crystal; space group; functional; net magnetic moment μ [μ_B/atom]
hexagonal Sc2CI; P6_3/mmc, hexagonal; r2SCAN; 0.00
monoclinic BeSnF4 (beryllium tin fluoride); C2/c, monoclinic; r2SCAN+rVV10; 0.00
cubic K3BiS3 (potassium bismuth sulfide); P2_13, cubic; PBEsol; 0.00
trigonal CuBe2Ta3N3 (copper beryllium tantalum nitride); P3m1, trigonal; r2SCAN; 0.00
PtSi2; Fm-3m; r2SCAN; 0.00
rhombohedral NaCu4P2 (sodium copper phosphide); R-3m, rhombohedral; r2SCAN; 0.00
orthorhombic K2VF7 (potassium vanadium fluoride); Cmme, orthorhombic; r2SCAN+rVV10; 0.00
cubic K2ZrTeO6; Fm-3m, cubic; r2SCAN; 0.00
orthorhombic ThCoB4 (thorium cobalt boride); Cmmm, orthorhombic; r2SCAN; 0.00
CaZnSi2O6 clinopyroxene; -; r2SCAN; 0.00
AcIF2; R-3m; PBEsol; 0.00
tetragonal PbLa2S4 (lead lanthanum sulfide); I-42d, tetragonal; HSE06; 0.00